Task: estimate the r2SCAN result for Sc2Co3Ir (R-3m).
Answer: hyperbolic bandwidth 0.00 eV and interband ε2 averaged over 800–2500 nm 47

Q: What does r2SCAN give for MgIrIn4 (Pmma)?
A: The hyperbolic bandwidth is 0.00 eV and the interband ε2 averaged over 800–2500 nm is 32.

Q: What does r2SCAN give for TiTa2Al (P4/mmm, No. 123)?
A: The hyperbolic bandwidth is 0.00 eV and the interband ε2 averaged over 800–2500 nm is 42.

Task: estimate the r2SCAN result for CaPtAs (I41md, No. 109).
Answer: hyperbolic bandwidth 0.00 eV and interband ε2 averaged over 800–2500 nm 24

Q: What does r2SCAN give for Ca2ZnIn (P4/mmm, No. 123)?
A: The hyperbolic bandwidth is 0.00 eV and the interband ε2 averaged over 800–2500 nm is 37.

Q: What does r2SCAN give for Sc5RhPt4 (P4/mmm, No. 123)?
A: The hyperbolic bandwidth is 0.00 eV and the interband ε2 averaged over 800–2500 nm is 17.

Q: What does r2SCAN give for Ni3Ge2 (Pnma, No. 62)?
A: The hyperbolic bandwidth is 0.00 eV and the interband ε2 averaged over 800–2500 nm is 43.

Q: What does r2SCAN give for Ca2Cu3 (Cmce)?
A: The hyperbolic bandwidth is 0.00 eV and the interband ε2 averaged over 800–2500 nm is 35.

Task: estimate the r2SCAN result for YPd4CuGa2 (R-3m, No. 166).
Answer: hyperbolic bandwidth 0.00 eV and interband ε2 averaged over 800–2500 nm 31

Task: estimate the r2SCAN result for TiPdZn (P4/nmm, No. 129).
Answer: hyperbolic bandwidth 0.00 eV and interband ε2 averaged over 800–2500 nm 30

Task: estimate the r2SCAN result for Sr3Cu4Zn2 (C2/m, No. 12).
Answer: hyperbolic bandwidth 0.00 eV and interband ε2 averaged over 800–2500 nm 39

Q: What does r2SCAN give for Ag2Zn3Al2 (C2/m)?
A: The hyperbolic bandwidth is 0.00 eV and the interband ε2 averaged over 800–2500 nm is 58.

Q: What does r2SCAN give for Fe2CoAl (Immm, No. 71)?
A: The hyperbolic bandwidth is 0.00 eV and the interband ε2 averaged over 800–2500 nm is 22.

Task: estimate the r2SCAN result for Sc3Au2Al3 (P-62m, No. 189).
Answer: hyperbolic bandwidth 0.00 eV and interband ε2 averaged over 800–2500 nm 46

Task: estimate the r2SCAN result for Y3MgRh2 (P4/mmm).
Answer: hyperbolic bandwidth 0.00 eV and interband ε2 averaged over 800–2500 nm 29

Task: estimate the r2SCAN result for YAuGa4 (Cmcm).
Answer: hyperbolic bandwidth 0.00 eV and interband ε2 averaged over 800–2500 nm 58

Q: What does r2SCAN give for LuThPt2 (Amm2)?
A: The hyperbolic bandwidth is 0.00 eV and the interband ε2 averaged over 800–2500 nm is 35.

Q: What does r2SCAN give for SrCu6Sn6 (Immm, No. 71)?
A: The hyperbolic bandwidth is 0.00 eV and the interband ε2 averaged over 800–2500 nm is 63.

Q: What does r2SCAN give for Sm-type Gd?
A: The hyperbolic bandwidth is 0.00 eV and the interband ε2 averaged over 800–2500 nm is 31.

Task: estimate the r2SCAN result for Y3Mg3PtCuZn (P-6, No. 174).
Answer: hyperbolic bandwidth 0.00 eV and interband ε2 averaged over 800–2500 nm 38

Task: estimate the r2SCAN result for TaNiPdPt (I-4m2, No. 119).
Answer: hyperbolic bandwidth 0.00 eV and interband ε2 averaged over 800–2500 nm 19

Task: estimate the r2SCAN+rVV10 result for Zr4SnSe8 (R-3m).
Answer: hyperbolic bandwidth 0.72 eV and interband ε2 averaged over 800–2500 nm 1.7

Q: What does r2SCAN give for Ni5Ga2Si (I4/mmm)?
A: The hyperbolic bandwidth is 0.00 eV and the interband ε2 averaged over 800–2500 nm is 49.

Task: estimate the r2SCAN result for NiZnGa (Pmmm, No. 47).
Answer: hyperbolic bandwidth 0.00 eV and interband ε2 averaged over 800–2500 nm 15